Calculated properties

NiAl3 in Pnma, cementite-type structure, axes c < a < b, in shear on (010) along [100], other stresses relaxed by r²SCAN → strain normal to the shear plane at 21% shear strain 1.7 %, strain normal to the shear plane at 22.8% shear strain 2.2 %, strain normal to the shear plane at 24.5% shear strain 3.0 %
gallium arsenide in F-43m, cubic, ordered alloy with Si substituting for 1 of 8 Ga atoms, neutral Ga7SiAs8 supercell, space group F-43m, (111)[11-2] shear, all other stress components relaxed by r²SCAN → strain normal to the shear plane at 21% shear strain 0.6 %, strain normal to the shear plane at 24.5% shear strain 0.4 %, strain normal to the shear plane at 28% shear strain 0.1 %, strain normal to the shear plane at 31.5% shear strain -0.2 %, strain normal to the shear plane at 35% shear strain -0.5 %, strain normal to the shear plane at 38.5% shear strain -0.9 %
hafnium disulfide in P-3m1, trigonal, 1T, (0001)[1-100] shear deformation, relaxed-stress conditions for all other components by r²SCAN+rVV10 (remark: the indices depend on the axes' setting, which may be turned 180° about c from the usual one) → strain normal to the shear plane at 1.4% shear strain 0.0 %, strain normal to the shear plane at 3.5% shear strain 0.2 %, strain normal to the shear plane at 5.2% shear strain 0.5 %, strain normal to the shear plane at 6.1% shear strain 0.6 %, strain normal to the shear plane at 7% shear strain 0.8 %, strain normal to the shear plane at 8.7% shear strain 1.1 %
tantalum carbide in Fm-3m, cubic, fully relaxed (001)[110] shear deformation by r²SCAN → strain normal to the shear plane at 1.4% shear strain 0.0 %, strain normal to the shear plane at 3.5% shear strain 0.0 %, strain normal to the shear plane at 7% shear strain 0.1 %, strain normal to the shear plane at 10.5% shear strain 0.3 %, strain normal to the shear plane at 14% shear strain 0.6 %, strain normal to the shear plane at 17.5% shear strain 1.0 %
CoSi2 in Fm-3m, fluorite-type structure, in shear on (110) along [001], other stresses relaxed by r²SCAN (remark: past the first instability in r2SCAN) → strain normal to the shear plane at 14% shear strain 2.7 %